Calculated properties

According to GGA-PBEsol, KLiTe (P4/nmm) has a shear modulus (Hill average) of 12.69 GPa, a Young's modulus (Hill average) of 31.81 GPa, an elastic constant C11 of 43.17 GPa, an elastic constant C12 of 8.52 GPa and an elastic constant C13 of 14.65 GPa.

At the GGA-PBEsol level, TiPtSi (F-43m) shows an energy of formation of -0.99 eV/atom.